The Si_{B}-v_{B} associate in c-boron nitride (charge +1, spin 3/2, about Cs symmetry, nucleus: Si with 4 N at 1.65 to 1.71 Å, part of the defect, 4.03 Å from the atom with the most spin) was studied in HSE06 (remark: the isotropic part lacks core polarization), where its ²⁹Si A-tensor principal component of least magnitude equals 3.10 MHz, its ²⁹Si principal hyperfine coupling constant (intermediate in magnitude) equals 4.05 MHz and its largest-magnitude principal value of the ²⁹Si hyperfine tensor equals 4.21 MHz. The C_{O}-Si_{Zr} associate in monoclinic zirconia (charge +3, spin 1/2, on the O site with 3 Zr at a mean 2.09 Å, about C1 symmetry, nucleus: Si with 4 O at 1.71 to 1.84 Å and 1 C at 1.85 Å, part of the defect, 1.85 Å from the atom with the most spin) was studied in HSE06 (remark: the isotropic part lacks core polarization), where its ²⁹Si A-tensor principal component of least magnitude equals -48.3 MHz, its ²⁹Si principal hyperfine coupling constant (intermediate in magnitude) equals -50.8 MHz and its largest-magnitude principal value of the ²⁹Si hyperfine tensor equals -66.1 MHz. Substitutional Au adjacent to an interstitial vanadium atom in silicon-I (charge +1, spin 1/2, about C2v symmetry, nucleus: Si with 4 Si at 2.36 to 2.37 Å, 7.07 Å from the atom with the most spin, mean of 2 alike) was studied in HSE06 (remark: the ground state is unsure; may be spin-contaminated; the isotropic part lacks core polarization), where its ²⁹Si A-tensor principal component of least magnitude equals 20.5 MHz, its ²⁹Si principal hyperfine coupling constant (intermediate in magnitude) equals 21.2 MHz and its largest-magnitude principal value of the ²⁹Si hyperfine tensor equals 34.3 MHz. A P dopant on a Si site adjacent to a vanadium dopant on a Si site in 4H-silicon carbide (P63mc, No. 186) (4H polytype, charge 0, spin 1, on the quasi-cubic site of Si and the quasi-cubic site of Si, about C1 symmetry, nucleus: Si with 4 C at 1.83 to 1.93 Å, 3.08 Å from the atom with the most spin) was studied in HSE06 (remark: the isotropic part lacks core polarization), where its ²⁹Si A-tensor principal component of least magnitude equals -15.9 MHz, its ²⁹Si principal hyperfine coupling constant (intermediate in magnitude) equals -16.1 MHz and its largest-magnitude principal value of the ²⁹Si hyperfine tensor equals -18.3 MHz. The F_{O}-Si_{Hf} associate in baddeleyite-type hafnium oxide (charge 0, spin 1/2, on the O site with 3 Hf at a mean 2.08 Å, about C1 symmetry, nucleus: Si with 3 O at 1.68 to 1.72 Å, part of the defect and with the most spin) was studied in HSE06 (remark: the isotropic part lacks core polarization), where its ²⁹Si A-tensor principal component of least magnitude equals -1842 MHz, its ²⁹Si principal hyperfine coupling constant (intermediate in magnitude) equals -1842 MHz and its largest-magnitude principal value of the ²⁹Si hyperfine tensor equals -2013 MHz. The Al_{Si}-P_{Si} associate in zircon-type hafnium silicate (charge -1, spin 1/2, about C1 symmetry, nucleus: Si with 4 O at 1.62 to 1.63 Å, 5.5 Å from the atom with the most spin) was studied in HSE06 (remark: this charge is never the stable one; the isotropic part lacks core polarization), where its ²⁹Si A-tensor principal component of least magnitude equals -1.42 MHz, its ²⁹Si principal hyperfine coupling constant (intermediate in magnitude) equals -1.50 MHz and its largest-magnitude principal value of the ²⁹Si hyperfine tensor equals -2.08 MHz.